Computed values

Task: estimate the DFT (PBEsol) result for O incorporated on the S sublattice (O_S) (next to 4 Sn and 2 Sr) in strontium tin sulfide SrSnS2 [Pmc2_1] (1 of 16 replaced).
Answer: substitution energy -0.91 eV

Task: estimate the DFT (PBEsol) result for HfBi2 intermetallic [P4/nmm] (remark: doubtful).
Answer: near-Fermi-level density of states (DOS, window half-width ≈ 0.4 eV) 0.361 states/eV per atom

Q: What does HISS give for a (110) slab of RuPtNiAl3 intermetallic [P4mm] (8.6-Å-thick slab)?
A: The calculated bandgap energy is 0.00 eV.

Task: estimate the r2SCAN+SOC result for a neutral Ag vacancy (site 1 of 3) in BaAg12 [C2/m] (26-atom cell, Ba-rich) (remark: doubtful: it includes the strain energy of another functional's geometry).
Answer: formation energy E_f 0.81 eV

Task: estimate the DFT (r2SCAN) result for a neutral Pd monovacancy (v_Pd) in V6CoPd intermetallic [Pm-3] (32-atom supercell).
Answer: near-Fermi-level density of states (DOS, window half-width ≈ 0.4 eV) 1.157 states/eV per atom

Task: estimate the DFT (LDA) result for Ir2In5 intermetallic [C2/c] (remark: doubtful: it includes the strain energy of another functional's geometry).
Answer: ΔH_f -0.13 eV per atom

Task: estimate the r2SCAN+D3(BJ) result for the (10-10) surface of Ti6ZnAs2 [P-62m] (5.9 Å film).
Answer: near-Fermi-level density of states (DOS, window half-width ≈ 0.2 eV) 1.821 states/eV per atom

Task: estimate the M06-SX result for P incorporated on the S sublattice (P_S) (next to 1 Cr and 2 Sb) in Sb2CrS6 [P-1] (1 of 24 replaced).
Answer: total spin magnetic moment of the cell 10.32 μB and maximum atom-resolved spin moment 3.194 μB